DFT results

## RuCoNi$_2$Si$_8$ (R$\bar{3}$m)
MACE-MPA-0 (machine-learned potential) results
remark: without LO-TO splitting
top zone-centre optical mode: 343 cm^-1

## Ge$_3$Si$_6$C (R3m)
DFT (LDA) results
calculated band-gap energy: 0.00 eV